First-principles data

LAK with a full core hole on r2SCAN geometries gives an O atom (neighbours Ga at 2.01 Å (which has 5 O), In at 2.03 Å (4 O), In at 2.27 Å (5 O), In at 2.27 Å (5 O); 2.59 Å from the defect) at an O vacancy (charge 0; the missing O was bonded to 4 In; nearest metals In at 1.7 Å, In at 1.9 Å, In at 2.4 Å, In at 2.7 Å and In at 3.6 Å) in amorphous In-Ga-Zn oxide (In:Ga:Zn = 2:1:1) (1 eV broadening, energy scale calibrated to ZnO's measured peak) (remark: such values missed their lab check; a learned potential made the glass) an E_onset (O K-edge, σ = 0.25 Mb) of 531.30 eV, a normalized first moment of the O K-edge XAS spectrum over 528–548 eV of 538.32 eV, an E_peak (O K-edge XAS, peak 1 of 3) of 532.3 eV, an O K-edge absorption peak energy (2nd of 3 peaks) of 534.8 eV and an E_peak (O K-edge absorption, peak 3 of 3) of 537.5 eV. PBEsol gives rutile TiO2 with 1 Ti replaced by Al and 1 O by F in a supercell of 8 formula units (film orientation: (001), biaxial strain: -2%, space group: Cm, configuration: lowest in energy found, axes: ideal rutile with a ≤ b, conditions: single domain, 0 K, fixed strain) (remark: the same calculation in r2SCAN+rVV10 missed its lab check; undoped rutile TiO2 comes out much too soft) an average static dielectric constant of 102, a static dielectric constant perpendicular to the film of 129, an a-axis static dielectric constant of 88.0, a static κ along the b axis of 88.0 and a static dielectric constant along c of 129. PBE0-D3(BJ)//ωB97X-D3(BJ) gives the gas-phase formation of WO2(CH3O)Cl and HCl from WO2Cl2 and CH3OH by protonolysis (remark: the same calculation in ωB97M-V missed its lab check on activation energies) an activation enthalpy at 298 K relative to the separated reactants on the singlet surface of 15.2 kJ/mol. r2SCAN+rVV10 gives HCl(ads) on TiN(111) with NH termination, one NH on every next nitrogen lattice site (coverage 1.08 × 10¹⁴ cm⁻², molecular state) (remark: an idealized termination; at best metastable, as a reacted form is lower in r2SCAN+rVV10) a net Bader charge of the adsorbate of -0.05 e and a work function shift upon adsorption of 0.64 eV. ωB97M-V//ωB97X-D3(BJ) predicts that gas-phase elimination of atomic chlorine from RuFCl3⁺ yielding RuFCl2⁺ (remark: not checked against measurements; a ground state's spin is unsure) has a D(0 K) of 2.20 eV. HSE06 on r2SCAN geometries predicts that an O atom (neighbours Ga at 1.97 Å (which has 4 O), Zn at 2.04 Å (4 O), Zn at 2.09 Å (4 O), In at 2.17 Å (4 O); 3.3 Å from the defect) at an O vacancy holding one H (charge 0; as H on metal; the missing O was bonded to 2 In, 1 Ga and 1 Zn; nearest metals Ga at 2.1 Å, In at 2.2 Å, Zn at 2.3 Å, In at 2.3 Å and Zn at 3.3 Å) in InGaZnO4 in the amorphous phase (remark: a learned potential made the glass; the structure isn't a minimum in HSE06; it may ionize in a larger cell; this form is never the stable one in HSE06) has an atomic s spin population ρs in the PAW sphere of 0.006 electrons and an α minus β p-electron population in the atom's PAW sphere of 0.045 electrons. r2SCAN+rVV10//rev-vdW-DF2 predicts that the reaction TiCl4(g) + 3 SiH2Cl2(g) → TiSi(s) + 2 SiCl2(g) + 6 HCl(g) (remark: this method missed its lab check, putting depositions too far uphill) has a ZPE-uncorrected reaction energy (electronic energies only) of 8.38 eV, a Gibbs free energy change at 200 °C for gaseous reactants and products each at 1 bar of 5.65 eV, a Gibbs free energy change at 300 °C for gaseous reactants and products each at 1 bar of 5.12 eV and a Gibbs free energy change at 400 °C for gaseous reactants and products each at 1 bar of 4.59 eV. HSE06 gives atomic selenium adsorbed on suspended monolayer 2H-WSe2 subjected to 2% equibiaxial tension (remark: such sites, shapes and spins missed their lab check) a total spin moment, charge state 0 of 0.0 Bohr magnetons.